Calculated properties

- A-La2O3, (0001) in-plane biaxial strain of +1.2%: PBEsol strain normal to the (0001) plane -1.565 %
- MgZnO2 (P3m1, #156), (0001) in-plane biaxial strain of +0.75%: PBEsol strain normal to the (0001) plane -0.974 %
- ZnO, (0001) in-plane biaxial strain of -1.5%: PBEsol strain normal to the (0001) plane 1.509 %